DFT results

Zr4N(110) slab (space group Cmce), d_slab = 8.4 Å
functional: r2SCAN+rVV10
density of states within about 0.2 eV of the Fermi energy: 1.034 states/eV per atom

BaPdGe3 (space group I4mm), (100) surface, 4.5 Å film
functional: r2SCAN+SOC
density of states within about 0.2 eV of the Fermi energy: 0.602 states/eV per atom

Al2Y6C, (111) film, slab thickness of about 11 Å, surface indexed in the ordered cell
functional: DFT-PBEsol
density of states within about 0.2 eV of the Fermi energy: 0.740 states/eV per atom

Pd2AuCuSn4 (space group P-3m1)
functional: DFT (LDA)
remark: doubtful
density of states within about 0.2 eV of the Fermi energy: 0.380 states/eV per atom

AuFeSr2O6(11-20) slab (space group R-3), d_slab = 8.4 Å
functional: DFT-PBEsol
remark: not the ground state
density of states within about 0.2 eV of the Fermi energy: 0.399 states/eV per atom
electron spin polarization in an energy window around EF: 72.51 %
highest spin moment of any atom: 2.237 μ_B

WSiC2(11-20) slab (space group R3m), d_slab = 7.7 Å
functional: DFT-r2SCAN
density of states within about 0.2 eV of the Fermi energy: 0.364 states/eV per atom

TiMo3, (010) film, about 9 Å thick ({110} on the underlying cubic axes), with Ta for the outermost Ti
functional: mBEEF
density of states within about 0.2 eV of the Fermi energy: 0.751 states/eV per atom

C49 TiSi2 (space group Cmcm)
functional: rev-vdW-DF2
density of states within about 0.2 eV of the Fermi energy: 0.267 states/eV per atom

FeMnBaP2 (space group I-4m2)
functional: r2SCAN+rVV10
density of states within about 0.2 eV of the Fermi energy: 0.607 states/eV per atom
electron spin polarization in an energy window around EF: 11.90 %
highest spin moment of any atom: 3.217 μ_B

AgTi2Zr3(101) slab (space group P4/mmm), d_slab = 11.9 Å
functional: r2SCAN+SOC
density of states within about 0.2 eV of the Fermi energy: 1.015 states/eV per atom

Fe5As(010) slab (space group Cmmm), d_slab = 5.9 Å
functional: BEEF-vdW
density of states within about 0.2 eV of the Fermi energy: 1.127 states/eV per atom
electron spin polarization in an energy window around EF: -40.62 %
highest spin moment of any atom: 2.658 μ_B

MgZrZn2 (space group P4/mmm), (110) surface, 4.4 Å film
functional: DFT-PBEsol
density of states within about 0.2 eV of the Fermi energy: 0.986 states/eV per atom

MoSnSe4 (space group Cm)
functional: rVV10
density of states within about 0.2 eV of the Fermi energy: 0.496 states/eV per atom

MoNbSi(001) slab (space group Pnma), d_slab = 12.0 Å
functional: SCAN+rVV10
density of states within about 0.2 eV of the Fermi energy: 0.743 states/eV per atom

Zn2AuZr(110) slab (space group Fm-3m), d_slab = 6.7 Å
functional: DFT-r2SCAN
density of states within about 0.2 eV of the Fermi energy: 0.548 states/eV per atom

Rh2Ru (space group I4/mmm)
functional: DFT-r2SCAN
density of states within about 0.2 eV of the Fermi energy: 0.925 states/eV per atom
avg. Fermi velocity vF: 5.786 10⁵ m/s